DFT-r2SCAN run on diamond-cubic Ge (space group Fd-3m), Bi on Ge's site next to S on Ge's site, at the measured lattice, charge +1, atom: Bi with 3 Ge at 2.69 Å and 1 S at 3.22 Å, part of the defect finished: Bader charge of Bi (ground state) = 0.16 e
DFT-r2SCAN run on zircon-type HfSiO4, Bi atom occupying a Hf lattice site (BiHf), charge +1, atom: Bi with 8 O at 2.14 to 2.28 Å, part of the defect finished: Bader charge of Bi (ground state) = 2.71 e
DFT-r2SCAN run on TiSi (space group Pnma), Bi atom occupying a Si lattice site (BiSi) finished: Bader charge of Bi = -0.99 e, magnetic moment of Bi = 0 μB, relaxation volume = 14.5 Å³, shortest Bi-Ti distance = 2.64 Å, shortest Bi-Si distance = 2.65 Å
DFT-r2SCAN run on excess Bi atom in non-crystalline Ta40W35Si25, relaxed from the largest voids, mean over sites (remark: a learned potential made the glass) finished: Bader charge of Bi (at rest) = -0.46 e, Bader volume of Bi (at rest) = 22.1 Å³, magnetic moment of Bi (at rest) = 0 μB, distance from Bi to its nearest atom (at rest) = 2.70 Å